Computed values

SevenNet-l3i5 (machine-learned potential) run on MgZn₄SSe₄ (space group I4̄m2, No. 119), [001] axis strained uniaxially by -2% (remark: without LO-TO splitting) finished: highest phonon wavenumber at q = 0 (without LO–TO splitting) = 316 1/cm
r²SCAN run on NbRh₂Al₃ (space group P4/mmm, No. 123), under biaxial strain of +1% in the (001) plane (remark: without LO-TO splitting) finished: highest phonon wavenumber at q = 0 (without LO–TO splitting) = 395 1/cm